* La₂Co₃NiP₄ (101) (P4̄m2), terminated by 0.5 La (out of 2 La), with NiP beneath: r2SCAN E_vac − EF 3.67 eV
* Y2Se3 (Fddd), As on Se's site, site 32h at 0.12 0.37 0.21: HSE06 (3+/+) transition level above the valence band 0.28 eV, (3+/+) transition level below the conduction band 1.79 eV, (+/0) donor level above the valence band 0.62 eV, (+/0) donor level below the conduction band 1.46 eV, (0/-) acceptor level above the valence band 0.88 eV, (0/-) acceptor level below the conduction band 1.20 eV
* In₁.₅Fe₀.₅O₃ (R3̄c), random solid solution: r2SCAN+U average Fe–O nearest-neighbor distance 2.08 Å, average In–O nearest-neighbor distance 2.19 Å
* cubic yttrium oxide (Ia3̄), complex formed by a substitutional Al impurity at the Y site and a substitutional Si impurity at the Y site: PBE0 (remark: some electrons of Al_Y–Si_Y(-2) may be the host's own) E_bind ((Al_Y–Si_Y)′′ from Al_Y′ + Si_Y′, positive means attraction) 0.36 eV
* Mn5GeB2 (I4/mcm), (001) surface, ending in half a plane of Ge over 2 Mn: r2SCAN E_vac − EF 4.60 eV
* Er₂Rh₃Si (011̄2) (R3̄m), Er-terminated, with 2 Rh beneath and, on the other side, RhSi-terminated, with Er beneath: r2SCAN surface energy averaged over both terminations 1.70 J m-2, mean tensile surface stress τ (in-plane average) 2.5 N/m
* diamond (carbon), Al at a substitutional site: r2SCAN with HSE06 band edges unpaired electron count at charge +1 2, unpaired electron count at charge 0 1, unpaired electron count at charge -1 0.00
* ordered Mg₀.₂Zn₀.₈O (P3m1), O monovacancy, Wyckoff position 1b at (1/3, 2/3, 0.82): HSE06 (remark: further charges may be stable) (2+/0) transition level above the valence band 1.57 eV, (2+/0) transition level below the conduction band 1.15 eV
* yttrium sulfate (0001) (R3̄c), Y-terminated, with 3 O beneath, from the bulk band edges: r2SCAN IP 7.50 eV
* KY3F10 (Fm-3m), F vacancy, site 48h at 0 0.17 0.17: r2SCAN with HSE06 band edges (remark: further charges may be stable) emission FWHM at 300 K for hole capture in charge state 0 0.79 eV
* MnHfSb2O8 (Cmmm), (130) surface, ending in half a plane of Sb over 2 O: r2SCAN+U sphere-integrated magnetisation of the outermost manganese atoms 3.30 μB
* PrNiZn (P6̄2m), neutral Ni monovacancy, 2d site at (1/3, 2/3, 0.5), Ni-rich limit: r2SCAN E_form 0.26 eV